Within r2SCAN, from the optical spectrum, A15 Ti3Pt is found to have an intraband plasma frequency of 3.13 eV.

rhombohedral Zr3O2 (#167) was studied in r2SCAN, for the best-conducting or the mean polarisation (remark: above a zero of ε1 at 0.24 eV that is too damped to count), where its energy of the lowest-lying plasmon mode for the most conducting or the mean polarization equals 14.91 eV.